Calculated properties

Formula; Symmetry; Case; Theory; Remark; Electron effective mass m* [m_e]; expt.
Sr4Sb2Se; I4/mmm; -; DFT (r2SCAN); doubtful; 0.16; -
C6H14Fe2N4O4Te2; P-1; -; r2SCAN+D3(BJ); doubtful; 7.09; -
GaCo2Nb2As; I-42d; -; DFT (r2SCAN); doubtful; 1.37; -
Ag2CdSiS2Se2; C2; +0.8% biaxial strain in the (001) plane; DFT (r2SCAN); -; 0.17; -
Cd4PbSe5; Imm2; -4.5% uniaxial deformation along [001]; mBJ; -; 0.52; -
MnCs2F5; P4/mmm; -; DFT-PBEsol; "not the ground state; doubtful: the gap is so narrow that the bands may be inverted"; 3.40; -
K4Cs2I5Br; Amm2; +3.6% shear deformation between [001] and [010]; HISS+SOC; -; 0.37; -
B7As3Sb4; R3; biaxially strained by -3.6% in the (0001) plane; hybrid DFT (HSE06); -; 0.32; -
Au2BiLuBa2Te6; C2/m; -; DFT-PBEsol; -; 0.31; -
CSe2; Cmce; -; r2SCAN+rVV10; doubtful; 1.60; -
BiHgBaCs; F-43m; same cell size and shape as RbBaHgBi; DFT-PBEsol; -; 0.14; -
C4H8N2O2Se; P-1; -; DFT (LDA); doubtful: the cell may not be fully relaxed; 3.43; -
HgTi2Br4; C2/m; -; rSCAN; doubtful: the gap is so narrow that the bands may be inverted; 1.46; -
CsGeN; P4/nmm; -; r2SCAN+SOC; doubtful: the cells may differ in a second way, such as a distortion that only some of them made, so their differences needn't come from the stated change; 1.55; -
Sb4Ta2O11; P-1; biaxially strained by +3% in the (001) plane; DFT (r2SCAN); doubtful; 0.94; -
SrO; Pm-3m; pressure: 20 GPa; DFT (r2SCAN); -; 0.46; SrO (Fm-3m) at ambient pressure: electron mass 0.77 m_e (polaron, Hall mobility)
Sn2Cs4Cl4IBr3; Amm2; -; vdW-DF-C09; -; 0.27; -
BiBaSe2F; P4/nmm; -; DFT (r2SCAN); -; 0.16; -
SiSSe; P21/c; +1% uniaxial deformation along [001]; DFT (LDA); -; 0.61; -
Ga4Se3S; Cm; +1.5% shear deformation between [010] and [100]; r2SCAN+D3(BJ); doubtful; 0.39; -
PbBr2; R-3m; -; r2SCAN+rVV10; -; 0.44; -
Ba2Ag2S2Se; C2/m; -; OFR2; -; 0.30; -
CH4N2Se; Pnma; -; HSE06+D3; -; 1.37; -
C28H12F4N4O2S2; P-1; pressure: 2 GPa; HSE06+D3(BJ); doubtful; 1.38; -